First-principles data

crystal, case, method, remark, IR intensity per cell from the dynamic dipole normal to the surface [km/mol]
α-cristobalite SiO2(101) with 4.9 single silanols per nm², "band of the O-H stretch of hydrogen-bonded OH bonded to Si (the higher in wavenumber of 2 such; one mode per cell) at the reacting site after the step O-H* + SiMe3(OEt) → O-SiMe2(OEt)* + CH4, 1.6 nm² cell", rev-vdW-DF2, not checked against measurements; the product may have lower forms, 200